Calculated properties

compound	system	theory	remark	result
the aqueous cleavage of the Nb-N bond of NbO(OH)2-NHNbO(OH)2 (a cluster model of the oxidised surface of a nitride of Nb) by H2O2 (keeping its O-O bond)	3 further explicit waters, etchant at 1 mol/L, a path on which the metal first binds the new group	LC-ωPBE-D3(BJ)/SMD//B3LYP-D4	this method missed its lab check; the metal has fewer neighbors than in many solids, so may react far more easily than its film; the metal may hold too few waters; ωB97M-V's barriers on metals are below measured ones; forms with a further bridge, which can be much lower, were left out	overall free-energy barrier ΔG‡ (25 °C, largest climb from the reactants or any earlier minimum) 9.9 kJ mol⁻¹; lg(k/s⁻¹) per bond from Eyring theory at 25 °C and c(etchant) = 1 mol/L 11.1
the aqueous cleavage of the Si-O bond of Si(OH)2F-OSiH3 (a cluster model of SiO2) by HF2⁻	4 further explicit waters, etchant at 1 mol/L, associative path	PBE0-D3(BJ)/SMD//B3LYP-D4	this method missed its lab check	overall free-energy barrier ΔG‡ (25 °C, largest climb from the reactants or any earlier minimum) 35.3 kJ mol⁻¹; lg(k/s⁻¹) per bond from Eyring theory at 25 °C and c(etchant) = 1 mol/L 6.6
F⁻ attack cleaving the Si-O bond of Si(C2H5)(CH3)2-OSiH3, a cluster model of a silylated oxide or low-k film, in water	extra explicit waters: 3, etchant: 1 M, mechanism: associative	PBE0-D3(BJ)/SMD//B3LYP-D4	this method missed its lab check	overall free-energy barrier ΔG‡ (25 °C, largest climb from the reactants or any earlier minimum) 99.1 kJ mol⁻¹; lg(k/s⁻¹) per bond from Eyring theory at 25 °C and c(etchant) = 1 mol/L -4.6
the aqueous cleavage of the Si-Ge bond of Si(GeH3)(OH)2-GeH3 (a cluster model of SiGe) by water	4 further explicit waters, in pure water, associative path	r²SCAN-D4/SMD//B3LYP-D4	this method missed its lab check; ωB97M-V's barriers for Ge and SiGe are far above those from measured etch rates	overall free-energy barrier ΔG‡ (25 °C, largest climb from the reactants or any earlier minimum) 57.3 kJ mol⁻¹; log10 of the Eyring rate constant per bond (s⁻¹) in pure water at 25 °C 2.7
the aqueous cleavage of the Si-Si bond of SiH(SiH3)F-SiH3 (a cluster model of silicon) by acid hydrolysis with H3O⁺	3 further explicit waters, etchant at 1 mol/L, associative path	ωB97M-V/C-PCM//B3LYP-D4	this method missed its lab check; probably too high, as the hydronium must stay beside the bond	overall free-energy barrier ΔG‡ (25 °C, largest climb from the reactants or any earlier minimum) 184.1 kJ mol⁻¹; lg(k/s⁻¹) per bond from Eyring theory at 25 °C and c(etchant) = 1 mol/L -19.5
aqueous cleavage of the Ge-Si bond of Ge(OH)-Si at a corner of a ten-atom cage cut from silicon and capped with H, as on a (111) face, with Si elsewhere (a cluster model of SiGe) by F⁻	direct reaction in 1 M etchant without forming an adduct, 3 extra explicit solvent waters	r²SCAN-D4/SMD//B3LYP-D4	this method missed its lab check; ωB97M-V's barriers for Ge and SiGe are far above those from measured etch rates	overall free-energy barrier ΔG‡ (25 °C, largest climb from the reactants or any earlier minimum) 130.1 kJ mol⁻¹; lg(k/s⁻¹) per bond from Eyring theory at 25 °C and c(etchant) = 1 mol/L -10.0
cleavage of the Si–N bond of the silicon nitride cluster model Si(NH2)3-NH2 by HF in aqueous solution	1 additional explicit water molecule(s), 1 M etchant, competing associative route other than the lowest path found	DLPNO-CCSD(T)/CBS//B3LYP-D4 plus ωB97M-V/SMD solvation	this method missed its lab check; ωB97M-V's Si-N barriers are far below those from measured etch rates	overall free-energy barrier ΔG‡ (25 °C, largest climb from the reactants or any earlier minimum) 23.2 kJ mol⁻¹
Si-C bond-breaking step in the wet etch of Si(OSiH3)(OH)2-CH3 (low-k organosilicate glass cluster model) by aqueous F⁻ with NH4⁺	associative route in 1 M pre-associated etchant with 3 extra explicit solvent waters	PBE0-D3(BJ)/SMD//B3LYP-D4	this method missed its lab check	overall free-energy barrier ΔG‡ (25 °C, largest climb from the reactants or any earlier minimum) 163.8 kJ mol⁻¹; log₁₀(k_TST/s⁻¹) per bond (25 °C, [preassociated etchant] = 1 M) -15.9
oxidative attack of H2O2 on the Si–Si bond of SiH(SiH3)2–SiH3 (a cluster representing silicon) in water	multistep oxidation in 1 M etchant with 6 extra explicit solvent waters	r²SCAN-D4/SMD//B3LYP-D4	this method missed its lab check	overall free-energy barrier ΔG‡ (25 °C, largest climb from the reactants or any earlier minimum) 80.7 kJ mol⁻¹; lg(k/s⁻¹) per bond from Eyring theory at 25 °C and c(etchant) = 1 mol/L -1.3
cleavage of the Zr–O bond by H3PO4 in water for the ZrF3-OZr(OH)3 cluster model of ZrO2	3 additional explicit water molecules, 1 M etchant, pathway in which the metal first binds the incoming group	ωB97M-V/C-PCM//B3LYP-D4	this method missed its lab check; the metal has fewer neighbors than in many solids, so may react far more easily than its film; the metal may hold too few waters; ωB97M-V's barriers on metals are below measured ones; forms with a further bridge, which can be much lower, were left out	overall free-energy barrier ΔG‡ (25 °C, largest climb from the reactants or any earlier minimum) 55.5 kJ mol⁻¹; lg(k/s⁻¹) per bond from Eyring theory at 25 °C and c(etchant) = 1 mol/L 3.1
cleavage of the Si–O bond by NH3 in water for the SiF3-OSiH3 cluster model of SiO2	plus 3 explicit H2O, etchant conc. 1 M, proceeding associatively on a path other than the lowest found	ωB97M-V/C-PCM//B3LYP-D4	this method missed its lab check; rough, as a constrained structure stands in for a saddle	overall free-energy barrier ΔG‡ (25 °C, largest climb from the reactants or any earlier minimum) 45.2 kJ mol⁻¹
aqueous cleavage of the Si-Si bond of SiH2(NH2)-SiH3 (a cluster model of silicon-rich nitride) by F⁻	plus 3 explicit H2O, etchant conc. 1 M, proceeding associatively on a path other than the lowest found	LC-ωPBE-D3(BJ)/SMD//B3LYP-D4	this method missed its lab check; rough, as a constrained structure stands in for a saddle	overall free-energy barrier ΔG‡ (25 °C, largest climb from the reactants or any earlier minimum) 90.0 kJ mol⁻¹
the aqueous oxidation of the Si-H bond of Si-H at a corner of a ten-atom cage cut from silicon and capped with H, as on a (111) face (a cluster model of silicon) by H2O2 with F⁻	3 further explicit waters, etchant at 1 mol/L, its parts already together, multistep oxidation	LC-ωPBE-D3(BJ)/SMD//B3LYP-D4	this method missed its lab check	overall free-energy barrier ΔG‡ (25 °C, largest climb from the reactants or any earlier minimum) 157.1 kJ mol⁻¹; log₁₀(k_TST/s⁻¹) per bond (25 °C, [preassociated etchant] = 1 M) -14.7
the aqueous oxidation of the Si-C bond of Si(OH)2F-CH3 (a cluster model of a low-k organosilicate) by H2O2	3 further explicit waters, etchant at 1 mol/L, multistep oxidation	LC-ωPBE-D3(BJ)/SMD//B3LYP-D4	this method missed its lab check	overall free-energy barrier ΔG‡ (25 °C, largest climb from the reactants or any earlier minimum) 182.9 kJ mol⁻¹; lg(k/s⁻¹) per bond from Eyring theory at 25 °C and c(etchant) = 1 mol/L -19.2
cleavage of the Si–Ge bond by HF in water for the SiF3-Ge(SiH3)3 cluster model of SiGe	plus 3 explicit H2O, etchant conc. 1 M, proceeding associatively on a path other than the lowest found	ωB97M-V/SMD//B3LYP-D4	this method missed its lab check; ωB97M-V's barriers for Ge and SiGe are far above those from measured etch rates	overall free-energy barrier ΔG‡ (25 °C, largest climb from the reactants or any earlier minimum) 71.3 kJ mol⁻¹
splitting of Si(OSiH3)2(CH3)–OSiH3 (a cluster mimicking low-k organosilica) at the Si–O bond by HF and H3O⁺ acting together in water	associative route in 1 M pre-associated etchant with 3 extra explicit solvent waters	PBE0-D3(BJ)/SMD//B3LYP-D4	this method missed its lab check	overall free-energy barrier ΔG‡ (25 °C, largest climb from the reactants or any earlier minimum) 90.3 kJ mol⁻¹; log₁₀(k_TST/s⁻¹) per bond (25 °C, [preassociated etchant] = 1 M) -3.0
the aqueous cleavage of the Si-O bond of SiF3-OSi(OH)3 (a cluster model of SiO2) by acid hydrolysis with H3O⁺	4 further explicit waters, etchant at 1 mol/L, associative path	LC-ωPBE-D3(BJ)/SMD//B3LYP-D4	this method missed its lab check; probably too high, as the hydronium must stay beside the bond	overall free-energy barrier ΔG‡ (25 °C, largest climb from the reactants or any earlier minimum) 50.7 kJ mol⁻¹; lg(k/s⁻¹) per bond from Eyring theory at 25 °C and c(etchant) = 1 mol/L 3.9
aqueous oxidation of the Si-As bond of SiF3-AsH2 (a cluster model of arsenic-doped silicon) by H2O2	multistep oxidation in 1 M etchant with 3 extra explicit solvent waters	PBE0-D3(BJ)/SMD//B3LYP-D4	this method missed its lab check	overall free-energy barrier ΔG‡ (25 °C, largest climb from the reactants or any earlier minimum) 56.0 kJ mol⁻¹; lg(k/s⁻¹) per bond from Eyring theory at 25 °C and c(etchant) = 1 mol/L 3.0
the aqueous cleavage of the Si-O bond of Si(OH)2F-OSi(OH)3 (a cluster model of SiO2) by HF	1 further explicit water, etchant at 1 mol/L, associative path	ωB97M-V/C-PCM//B3LYP-D4	this method missed its lab check	overall free-energy barrier ΔG‡ (25 °C, largest climb from the reactants or any earlier minimum) 61.1 kJ mol⁻¹; lg(k/s⁻¹) per bond from Eyring theory at 25 °C and c(etchant) = 1 mol/L 2.1
the aqueous oxidation of the Si-C bond of Si(OH)2F-CH2SiH3 (a cluster model of SiC or SiCO) by peracetic acid	3 further explicit waters, etchant at 1 mol/L, an alternative to the lowest path found, multistep oxidation	ωB97M-V/C-PCM//B3LYP-D4	this method missed its lab check; probably too high, as this functional overestimates saddles with a long O-O bond	overall free-energy barrier ΔG‡ (25 °C, largest climb from the reactants or any earlier minimum) 161.4 kJ mol⁻¹
the aqueous cleavage of the Si-O bond of Si(OH)2-O in the ring Si(OH)2O(SiH2O) (a cluster model of strained SiO2) by H3PO4 with H3O⁺	3 further explicit waters, etchant at 1 mol/L, its parts already together, associative path	r²SCAN-D4/SMD//B3LYP-D4	this method missed its lab check	overall free-energy barrier ΔG‡ (25 °C, largest climb from the reactants or any earlier minimum) 31.0 kJ mol⁻¹; log₁₀(k_TST/s⁻¹) per bond (25 °C, [preassociated etchant] = 1 M) 7.4
aqueous Ge-Si oxidation by CH3CO3H (SiGe cluster model: Ge(SiH3)(OH)F-SiH3)	multistep oxidation in 1 M etchant with 3 extra explicit solvent waters	ωB97M-V/SMD//B3LYP-D4	this method missed its lab check; ωB97M-V's barriers for Ge and SiGe are far above those from measured etch rates	overall free-energy barrier ΔG‡ (25 °C, largest climb from the reactants or any earlier minimum) 68.6 kJ mol⁻¹; lg(k/s⁻¹) per bond from Eyring theory at 25 °C and c(etchant) = 1 mol/L 0.8; log10 of the dilute-limit bimolecular TST rate constant per bond in M⁻¹ s⁻¹ at 25 °C 0.8
wet-etch cleavage of the Si-C bond of SiF3-CH2F by F⁻ in water (cluster stand-in for an as-deposited or plasma-exposed low-k film)	plus 3 explicit H2O, etchant conc. 1 M, proceeding associatively on a path other than the lowest found	ωB97M-V/C-PCM//B3LYP-D4	this method missed its lab check; rough, as a constrained structure stands in for a saddle	overall free-energy barrier ΔG‡ (25 °C, largest climb from the reactants or any earlier minimum) 123.8 kJ mol⁻¹
aqueous Ge(SiH3)2F-SiH3 + OH⁻ reaction (Ge–Si cleavage, SiGe cluster model)	extra explicit waters: 3, etchant: 1 M, mechanism: associative	r²SCAN-D4/SMD//B3LYP-D4	this method missed its lab check; ωB97M-V's barriers for Ge and SiGe are far above those from measured etch rates	overall free-energy barrier ΔG‡ (25 °C, largest climb from the reactants or any earlier minimum) 108.3 kJ mol⁻¹; lg(k/s⁻¹) per bond from Eyring theory at 25 °C and c(etchant) = 1 mol/L -6.2